Simulation summary

formula & symmetry & system & theory & remark & result \\
\hline
ordered Mg$_{0.6}$Zn$_{0.4}$S$_{0.2}$Te$_{0.8}$ & R3m & - & HISS & - & theoretical lowest direct bandgap 2.011 eV; hole effective mass m$_{h}$* harmonically averaged over directions 0.398 m_e \\
BaSr$_{2}$CdSb$_{2}$O & I4mm & - & HSE & doubtful: it includes the strain energy of another functional's geometry & formation energy from the elements -1.3 eV/atom \\
Ga$_{2}$Si$_{2}$O$_{7}$ & C2/m & - & r²SCAN & - & effective mass of electrons 0.40 m_e \\
CaPd2SiP & I4mm & +1% uniaxial strain along [100] & HSE03 & - & DOS near E$_{F}$ (about ±0.2 eV) 0.339 states/eV per atom \\
Ti$_{5}$Ag$_{3}$Ga$_{2}$ & P3m1 & - & GGA-PBEsol & - & DOS near E$_{F}$ (about ±0.2 eV) 0.826 states/eV per atom; spin polarization P close to the Fermi level -9.16 %; largest single-site spin moment (m$_{max}$) 0.297 μ_B \\
TiBr$_{2}$I$_{2}$ & Cmmm & sheared by +5.4% between the [001] and [100] axes & HSE06+D3 & - & theoretical lowest direct bandgap 1.278 eV; hole effective mass m$_{h}$* harmonically averaged over directions 1.485 m_e; elastic strain energy 0.992 meV per atom; shearing stress 0.171 GPa \\
infinite-layer SrCuO$_{2}$ & - & - & r²SCAN & - & average volume per atom 13 Å³/atom \\
MnCu2SO6 & R3 & - & HSE & doubtful & net spin moment 0.3 Bohr magnetons per atom \\